In dangling bond with two P and one O back bonds near the interface between Al2O3 and In-terminated InP(001), depth 0.3 Å in InP from interface 2, between its lower cation-terminated (001) face and Al2O3 by TASK (remark: one site in one model; the defect moves or rebonds away from this site; the same calculation in HSE06 failed its lab check on Si and SiC) → +1/-1 trap level above the InP valence band edge 1.46 eV
P_In near the HfO2/In-terminated InP(001) interface, 3.6 Å into the InP from interface 1, the upper cation-terminated (001) face of InP against HfO2, at a site bonded to 4 P by TASK (remark: one site in one model; includes a wider rearrangement of the stack; its depth differs with its charge; the same calculation in HSE06 missed its lab check) → +2/0 trap level above the InP valence band edge 1.14 eV